Computed values

the gas-phase ligand exchange Al(CH3)2Cl + SiH2Cl2 → Al(CH3)Cl2 + SiH2ClCH3 was studied in PBE0-D3(BJ)//ωB97X-D3(BJ) (remark: not checked against measurements), where its enthalpy of reaction at 298 K equals -69.2 kJ/mol.
The removal of one surface atom as SiH4(g) on rearranged form of bare C54-TiSi2(001), after adsorbing 23.0 H per nm² (1.57 nm² cell) was studied in rev-vdW-DF2//r2SCAN+rVV10 (remark: not checked against measurements; a rebuilt layer, which a real surface needn't reach; an upper bound), where its E_removal (easiest site found, any ligands from the surface) equals 0.84 eV.
Within HSE06 hybrid DFT, Sc2Rh5GaB2 (P4/mbm, tetragonal) (at the r2SCAN equilibrium geometry) is found to have a Sharvin conductance per unit area through the (001) plane of 0.290 ×10¹⁵ S/m², a Sharvin conductance per unit area through the (100) plane of 0.199 ×10¹⁵ S/m², a Sharvin conductance per unit area through the (110) plane of 0.181 ×10¹⁵ S/m², a Sharvin conductance per unit area through the (101) plane of 0.286 ×10¹⁵ S/m² and a Sharvin conductance per unit area through the (111) plane of 0.282 ×10¹⁵ S/m².
MoAl4 (Cm, monoclinic) was studied in optB88-vdW//rev-vdW-DF2 (remark: not checked against measurements), where its harmonic formation free energy at 200 °C equals -0.243 eV/atom, its harmonic formation free energy at 300 °C equals -0.239 eV/atom and its harmonic formation free energy at 400 °C equals -0.235 eV/atom.
the gas-phase dissociative ionization e⁻ + SiMe3Cl → SiMe2Cl⁺ + CH3 + 2 e⁻ was studied in r2SCAN-D4//ωB97X-D3(BJ) (remark: not checked against measurements), where its thermochemical threshold E_th(0 K) equals 10.44 eV.
Within r2SCAN meta-GGA, the N_O defect in a-Ga-Zn-O (Ga/Zn = 1/1) (first shell of the O site before the defect is introduced: Ga at 1.83 Å, Zn at 1.97, 2.07 and 2.31 Å) (remark: a learned potential made the glass; not checked against measurements, and a related check on crystals missed; a single hole may be bound too weakly; one site in one model) is found to have a (0/1+) defect level below the bottom of the conduction band of 1.33 eV, a (1−/0) defect level below the bottom of the conduction band of 0.76 eV, a (0/1+) defect level above the top of the valence band of 0.29 eV and a (1−/0) defect level above the top of the valence band of 0.86 eV.
Within ωB97M-V without VV10//ωB97X-D3(BJ), gaseous HfO(OH) (name: hydroxooxohafnium) is found to have a permanent dipole moment of 3.49 D.
surface decomposition of CH2NH* to CH2N* + H* on the Si termination of Mo5Si3(110) was studied in RPBE//rev-vdW-DF2 (remark: not checked against measurements), where its reaction energy with each species adsorbed separately equals -0.03 eV.
Within HSE06 on r2SCAN+rVV10 geometries, Ti-doped t-Hf0.5Zr0.5O2 (P42/nmc, 6.25% Ti on cation sites) (lattice-matched to the polar phase's (001) plane under +1% biaxial strain, own minimum-energy orientation, cation disorder from a single Hf15Zr15Ti2O64 SQS) (remark: the same calculation in r2SCAN+rVV10 missed its lab check; the tetragonal cell is distorted, and is tetragonal only on average) is found to have a total energy difference with respect to the Pca2_1 ferroelectric film of 26.0 meV per formula unit.
the N_O defect in a-In-Ga-Zn-O with a cation ratio of In:Ga:Zn = 1:3:2 (fourfold-coordinated O site, originally 1.85 Å from Ga, 2.06 and 2.12 Å from two In, 2.47 Å from Zn, Fermi level at the bottom of the conduction band, ½N2 and ½O2 as references) was studied in HISS (remark: a learned potential made the glass; not checked against measurements, and a related check on crystals missed; one site in one model), where its E_f (q = +1) equals 7.20 eV and its E_f (q = -1) equals 3.41 eV.
Ba2Bi3 (Immm, orthorhombic) (r2SCAN-optimized geometry with lattice parameters a < b < c) was studied in LAK (remark: without dispersion, so weakly bound layers or chains may lie too far apart), where its ⟨v_F⟩ equals 7.60 ×10⁵ m/s.
Within r2SCAN meta-GGA, Na on Ga's site in wurtzite GaN (P63mc) (net spin 1 μB at charge -1 and 0 μB at charge -2) (remark: such values missed their lab check) is found to have a reorganisation energy λ for q = -1, starting at the q = -2 equilibrium geometry of 0.24 eV, a Huang–Rhys factor S for relaxation in charge state -1 from the geometry of charge state -2 of 4.9, an effective harmonic phonon energy of the q = -1 potential energy curve in the -1/-2 configuration coordinate diagram of 29 meV, a reorganisation energy λ for q = -2, starting at the q = -1 equilibrium geometry of 0.39 eV, a Huang–Rhys factor S for relaxation in charge state -2 from the geometry of charge state -1 of 7.9 and an effective harmonic phonon energy of the q = -2 potential energy curve in the -1/-2 configuration coordinate diagram of 40 meV.
Within harmonic transition-state theory on r2SCAN+rVV10//rev-vdW-DF2, the reaction CH3CH2I* → CH3CHI* + H* on Rh(111) (remark: the same calculation in rev-vdW-DF2 missed its lab check on barriers; only an estimate, as no saddle converged; the slab's lower magnetic state isn't used; further bonds break past the saddle) is found to have a base-10 logarithm of the forward reaction rate constant in s⁻¹ at 200 °C of -1.0, a base-10 logarithm of the forward reaction rate constant in s⁻¹ at 300 °C of 1.5, a base-10 logarithm of the forward reaction rate constant in s⁻¹ at 400 °C of 3.3 and a log10 of the reaction probability per incident gas molecule at 300 °C of -1.3.
Within ωB97M-V//ωB97X-D3(BJ), gaseous GeMe2(SiH3) (name: dimethyl(silyl)germanium) is found to have a Ge 4p character of the excess-electron orbital in the relaxed anion of 57 %, a Ge 4s character of the excess-electron orbital in the relaxed anion of 18 %, a H 1s character of the excess-electron orbital in the relaxed anion of 9 %, a C 2p character of the excess-electron orbital in the relaxed anion of 5 %, a Si 3p character of the excess-electron orbital in the relaxed anion of 5 % and a r.m.s. radius of the attached electron's orbital in the geometry-optimised anion of 2.0 Å.
Within r2SCAN+rVV10, the reaction NH2* + H* → NH3(g) (recombinative desorption) at two neighbouring top atoms (Ga-NH2 and Ga-H) on otherwise hydrogen-terminated GaN(0001) surface with one substitutional aluminum atom on the nearest same-sublattice top-layer site not bonded to the reaction site (H on 3 of every 4 surface atoms, 1.05 nm² slab cell) (remark: the surface rearranged as it relaxed) is found to have a Bader charge of the reacting H atom at the transition state of 0.11 e and a Bader charge of the reacting N atom at the transition state of -1.21 e.
SiH3SiH* → SiH3* + SiH* on Si-terminated TaSi2(10-12) was studied in r2SCAN+rVV10//rev-vdW-DF2 (remark: the same calculation in rev-vdW-DF2 missed its lab check), where its activation barrier relative to the adsorbed reactant equals 0.77 eV.